Mg3Hg2STe4 (R3m) (+2% uniaxial strain along [1-100]) was studied in SOGGA11-X, where its calculated bandgap energy equals 2.85 eV.
Within hybrid DFT (HSE06), RbCu$_2$Zn$_2$As$_3$ (P$\bar{4}$m2) is found to have a calculated bandgap energy of 0.00 eV.
Within hybrid DFT (HSE06), Na$_2$ScInCl$_6$ (R3) (+2.25% uniaxial strain along [1-100], other dimensions held) is found to have a calculated bandgap energy of 3.74 eV.
YCrO$_3$ (Pnma) (+1.6% uniaxial strain along [100], other dimensions held) was studied in hybrid DFT (HSE06) (remark: not the ground state), where its calculated bandgap energy equals 4.00 eV.
Within GFN1-xTB (tight binding), karrooite (MgTi2O5) (Cmcm) is found to have a calculated bandgap energy of 1.81 eV. Experimentally, it has a band gap of 3.4 eV (pseudobrookite).
InGaAl2BSb5 (Cm) was studied in B1WC, where its calculated bandgap energy equals 0.82 eV.
Within AM05, SnZn$_4$O$_5$ (Immm) is found to have a calculated bandgap energy of 0.00 eV.
VNi2Te6 (C2/m) (at 3 GPa) was studied in HSE12s, where its calculated bandgap energy equals 0.00 eV.